binary-encounter-Bethe (BEB) theory on G0W0 levels//ωB97X-D3(BJ) run on gaseous ZnCl(O2CH), name: chloro(formato)zinc (remark: not checked against measurements) finished: electron-impact ionization rate constant (Maxwellian EEDF, Te = 2 eV) = 1.4e-16 m³/s, electron-impact ionization rate constant (Maxwellian EEDF, Te = 3 eV) = 1.4e-15 m³/s, electron-impact ionization rate constant (Maxwellian EEDF, Te = 5 eV) = 1.1e-14 m³/s, electron-impact ionization rate constant (Maxwellian EEDF, Te = 10 eV) = 6.2e-14 m³/s